orthorhombic CsAgUSe3 (#63) / HSE06 / theoretical least direct gap 2.04 eV
rhombohedral AuScO2 (#166) / r2SCAN / density 8.25 g/cm³ / energy above competing phases 15 meV/atom / cohesive energy 5.69 eV/atom
rhombohedral LiBiO3 (lithium bismuthate) (#148), (0001) facet / r2SCAN+rVV10 / semilocal ionisation energy 7.40 eV / semilocal electron affinity 5.67 eV
monoclinic Zn8Al7GeSiP7S8 (#8) / r2SCANh / density 3.31 g/cm³